First-principles data

Within r2SCAN, the (110) surface of VSnS4 in Imma (9.8 Å film) is found to have an average nearest-neighbor distance of 2.349 angstrom, an extent of the slab's atomic coordinates along the surface normal of 7.960 angstrom and a separation of the closest pair of atoms of 2.178 angstrom.
tetragonal ordered Ga0.75Al0.25Sb in No. 115 was studied in r2SCAN, where its unit cell dimension a equals 4.350 angstrom and its cell length c equals 12.26 angstrom.